formula; symmetry; case; functional; result
Na2SiC2O4F6; P-3m1; -; r²SCAN+rVV10; magnetization M 0.00 μB per atom
Ti2NbCN2; R3m; -; r²SCAN; "elastic shear modulus 190 GPa; tensile modulus 469 GPa"
KAgZn2As2Se6; I222; temperature: 300; Boltzmann equation in r²SCAN; "average κL at 300 K (BTE, r2SCAN) 0.52 W/m·K; r2SCAN BTE phonon thermal conductivity κph in the direction of poorest heat conduction at 300 K 0.45 W/m·K; lattice thermal conductivity anisotropy ratio κ_max/κ_min at 300 K (BTE, r2SCAN) 1.24; r2SCAN average phonon linewidth-to-frequency ratio at 300 K 4.0 %; r2SCAN coherence fraction κC/(κP + κC) at 300 K 35 %"
AlGeSe; R-3m; -; HSE; "electron complexity factor (HSE06) 5.7; smallest principal electron effective mass (HSE06) 0.47 m0; HSE06 electron effective mass along the heaviest direction 0.84 m0; smallest HSE06-calculated vertical energy difference between the electron band and the next band near the CB edge 0.21 eV; assured electron Fermi-surface complexity factor Nv*K* at the HSE06 level 2; assured m*_DOS,e (HSE06) 0.65 m0"